DFT results

crystal; space group; system; theory; remark; result
Al2O3/Al0.25Ga0.75N(0001) stack; -; "Ga atom (bonded to 3 N at 1.92 to 1.95 Å and 1 S at 2.26 Å; bonded to the added S; 1.7 Å into the Al0.25Ga0.75N from the interface at the N face (000-1) of Al0.25Ga0.75N) at an N dangling bond (backed by two Ga and one Al) with S in place of the N (charge 0; 0.6 Å into the Al0.25Ga0.75N from the interface at the N face (000-1) of Al0.25Ga0.75N) in a stack"; HSE06; "one small model of the interface; the glass has partly ordered"; intrinsic-atomic-orbital (IAO) charge of Ga (ground state) 0.73 e
bare anatase TiO2(101); -; ordered monolayer of the phosphonic acid C7H9O3P (R-PO(OH)2 → RPO3H* + H*, R = benzyl, H* on a surface anion), 2.58 molecules per nm², 1 per cell; rev-vdW-DF2; "not checked against measurements; protons moved, so the layer isn't quite the equation's product"; "reaction energy per molecule (from the uncoated surface and the gas, negative if favourable) -2.58 eV; reaction energy per area (from the uncoated surface and the gas, negative if favourable) -6.7 eV/nm²"
HfO4Si; I4_1/amd, #141; Ti replacing Hf, charge -2, spin 1, about Cs symmetry, nucleus: Si with 4 O at 1.60 to 1.64 Å, 3.66 Å from the atom with the most spin, mean of 2 alike; r2SCAN on HSE06 geometries; -; net spin on the atom (in its Voronoi cell) 0.004 electrons
NZr; Fm-3m, #225; in tension along [110], other stresses relaxed; PBEsol; past the first instability in r2SCAN; "true tensile stress (at 37.5% tensile strain) 49.4 GPa; true tensile stress (at 40% tensile strain) 48.9 GPa; true tensile stress (at 42.5% tensile strain) 48.1 GPa"
the reaction SiH2I2* → SiH2I* + I* on Si-terminated NbSi2(10-12) precovered with 9.1 Cl per nm²; -; 1.53 nm² cell; harmonic transition-state theory on rev-vdW-DF2; "this method missed its lab check on clean surfaces' barriers; the surface itself rearranges; the layer rearranges into a lower form than its reference; it may split as it lands; the layer has a lower arrangement that the search missed; counts from the reactant's rearranged layer; the top may be too high, as its layer is in a higher form than the reactant's; the search may have missed a lower arrangement of the layer; may include a further rebuilding of the surface"; "log10 of the forward rate constant in s⁻¹ (200 °C) -16.7; log10 of the forward rate constant in s⁻¹ (300 °C) -11.7; log10 of the forward rate constant in s⁻¹ (400 °C) -8.1"
C on Ga's site with added H near the interface of Al2O3 on cation-terminated In0.5Ga0.5As(001); -; 2.9 Å into the In0.5Ga0.5As from interface 1, the upper cation-terminated (001) face of In0.5Ga0.5As against Al2O3; r2SCAN; "one site in one model; includes a wider rearrangement of the stack; the defect moves or rebonds away from this site; not checked against measurements"; "binding energy (positive if bound) relative to a free H atom (charge 0 before and after) 3.87 eV; binding energy (positive if bound) relative to a free H atom (charge -1 before and after) 2.92 eV; binding energy (positive if bound) relative to a free H atom (Fermi level at the VBM of In0.5Ga0.5As) 3.34 eV; binding energy (positive if bound) relative to a free H atom (Fermi level at mid-gap of In0.5Ga0.5As) 3.43 eV; binding energy (positive if bound) relative to a free H atom (Fermi level at the CBM of In0.5Ga0.5As) 3.53 eV"
ZrSi2; Cmcm; free-standing 0.55 nm thick (001) film, 3 atomic layers; RPBE on rescaled r2SCAN geometries; this method missed its lab check on elements' work functions; work function 4.14 eV
SiO2/Si3N4; -; "N atom (bonded to 3 Si at 1.73 to 1.79 Å; 2.5 Å from the defect's centre; 3.2 Å into the amorphous Si3N4 from the interface) at interstitial O (charge -2; 2.6 Å into the amorphous Si3N4 from the interface) in a stack"; PBEsol ΔSCF on HSE06 geometries; "atoms' shifts narrowly missed their lab check; one small model of the interface"; "core-level N 1s binding-energy shift (relative to the mean line inside the amorphous Si3N4 without the defect) -1.56 eV; initial-state part of the N 1s shift (relative to the mean line inside the amorphous Si3N4 without the defect) -1.57 eV; final-state (screening) part of the N 1s shift (relative to the mean line inside the amorphous Si3N4 without the defect) 0.01 eV"